Calculated properties

When the bond-breaking step (CH₃)₂NNH₂* → CH₃N(CH₂)NH₂* + hydrogen adatom on iridium (111) with a preadsorbed CO density of 7.8 nm⁻² (1.03 nm² cell) is calculated with RPBE//rev-vdW-DF2 (remark: the layer rearranges into a higher form than its reference, and a lower one may exist; the reactant is unbound in this method, so this means little), the activation barrier from the adsorbed reactant is 1.31 eV.
We ran RPBE//rev-vdW-DF2 on the decomposition of surface-bound CF₃C(O)O to surface-bound CF₂C(O)O and fluorine adatom on Rh(100) and found that its activation barrier from the adsorbed reactant is 1.60 eV.
We ran r²SCAN+rVV10//rev-vdW-DF2 on the reaction HfHCp(NH)Cl* → HfHCpCl* + NH* on Hf/N-terminated HfN(100) (remark: the same calculation in rev-vdW-DF2 missed its lab check) and found that its activation barrier from the adsorbed reactant is 1.74 eV.
When splitting of AlH₃(N(CH₃)₃)* into AlH₃* and N(CH₃)₃* on the Ru(0001) surface precovered with 5.9 Cl per nm² (1.02 nm² cell) is calculated with r²SCAN+rVV10//rev-vdW-DF2 (remark: the same calculation in rev-vdW-DF2 missed its lab check on clean surfaces' barriers; the barrier may be too high, as the path starts above the reactants' lowest state), the activation barrier from the adsorbed reactant is 1.89 eV, the energy of the transition state relative to the gas-phase reactant is -2.08 eV and the energy of the transition state less that on the clean surface, both relative to the gas is 1.09 eV.
When the SiH₄* → SiH₃* + H* step on Ni-terminated δ-Ni₂Si(100), indexed with b < a < c, at an Cl precoverage of 5.7 nm⁻² (1.05 nm² cell) is calculated with RPBE//rev-vdW-DF2, the activation barrier from the adsorbed reactant is 0.47 eV, the reverse activation barrier from the separately adsorbed products is 0.56 eV, the energy of the transition state relative to the gas-phase reactant is -0.16 eV and the energy of the transition state less that on the clean surface, both relative to the gas is 0.92 eV.
When the reaction Al(dmap)* → Al* + dmap* on Al-terminated θ-CuAl2(001) precovered with 2.7 dmap per nm² (1.83 nm² cell, dmap: 1-dimethylamino-2-propoxide) is calculated with r²SCAN+rVV10//rev-vdW-DF2 (remark: the same calculation in rev-vdW-DF2 missed its lab check on clean surfaces' barriers; the surface itself rearranges; the layer rearranges into a higher form than its reference, and a lower one may exist; the search may have missed a lower arrangement of the layer; only an estimate, as no saddle converged), the activation barrier from the adsorbed reactant is 0.82 eV.
We ran rev-vdW-DF2 on the reaction AlCpCl* → AlCl* + (Cp)* on Al/Ru-terminated RuAl(110) (remark: this method missed its lab check; an adsorbate's ring lies on the surface, and has nearly left its metal) and found that its activation barrier from the adsorbed reactant is 0.14 eV.
When the reaction cyclo[CCHCHCHCH]* → CHCHCHCHC* on Si-terminated HfSi(210) (axes b < c < a) is calculated with r²SCAN+rVV10//rev-vdW-DF2 (remark: the same calculation in rev-vdW-DF2 missed its lab check; a much lower path may exist), the activation barrier from the adsorbed reactant is 1.92 eV.